Calculated properties

[a mean-field microkinetic model on optB88-vdW//rev-vdW-DF2 (worse than guessing on published processes)] thermal ALD of TiSi2 on Si-terminated C49-TiSi2(021) (axes a < c < b) from Ti(N(CH3)2)3Cp, then SiHCl3, then H2, doses: 10 Pa for 2 s then 100 Pa for 10 s then 100 Pa for 10 s, with 5 s purges (remark: this model missed its lab check; the model has no sink for the precursor's carbon, so any that stays limits growth; some by-products' volatility is assumed; no growth of TiSi2, with solid Si3N4 favoured; that may be false, as this functional puts deposition too far uphill): net GPC (Si, 100 °C) = 0.00 atoms/nm², net GPC (Ti, 100 °C) = 0.00 atoms/nm², net GPC (Si, 200 °C) = -0.039 atoms/nm², net GPC (Ti, 200 °C) = -0.019 atoms/nm², net GPC (Si, 300 °C) = -0.20 atoms/nm², net GPC (Ti, 300 °C) = -0.10 atoms/nm²